Computed values

formula, symmetry, functional, formation energy from the elements [eV atom⁻¹]
AlScZnMgS5, P3m1, optB86b-vdW, -1.37
VTi3N4, P63/mmc, r2SCAN, -1.73
Dy2PdGeO6, P21/m, r2SCAN, -2.56
In2TeSe5, P-3m1, r²SCAN+rVV10, -0.27
TaTi2GaO8, P21/m, r²SCANh, -3.02
CaIrO3-type CoNaF3, -, r²SCAN+U, -2.62
Ga2MoO6, P-31m, r2SCAN, -1.99
Zn2InO4, P2/m, r2SCAN, -1.49
SnZrGe2, C2/m, r2SCAN, -0.40
W2BiO7, P2/c, r²SCAN+U, -1.99
Ag3As2, R-3m, r²SCAN+rVV10, 0.24
GaNi2Ta3, C2/m, r2SCAN, -0.32